Calculated properties

| Crystal | Space group | Case | Functional | Result |
|---|---|---|---|---|
| BrCl₂Cs₃ | #164 | (101̄0) surface plane, t_film = 12.8 Å | GGA-PBEsol | ionization potential 5.1 eV |
| MnCu2In | Fm-3m | - | GGA-PBEsol | density of states N(E) averaged over approximately EF ± 0.2 eV 0.344 states/eV per atom; Fermi velocity averaged over the Fermi surface 7.642 10⁵ m/s; spin polarization P close to the Fermi level -7.22 %; largest on-site spin moment 3.608 μ_B |